First-principles data

CaHg2 (space group P6/mmm) | r²SCAN | electron phonon coupling lambda: 0.48 | three lowest branches share of lambda: 65 % | superconducting temperature: 0.32 K | superconducting temperature anisotropic: 0.64 K | superconducting temperature by McMillan's formula: 0.39 K | superconducting temperature by Allen and Dynes formula: 0.39 K